Simulation summary

Within B3LYP-D4/C-PCM with no outer waters, [TaOF3(OH)2]²⁻(aq) (octahedral structure, 2S + 1 = 1) is found to have a shortest bonded Ta–F distance of 2.008 Å, a greatest distance from Ta to a bonded F atom of 2.099 Å, a Ta–O_oxo distance of 1.800 Å and a Ta–OH bond length of 2.010 Å.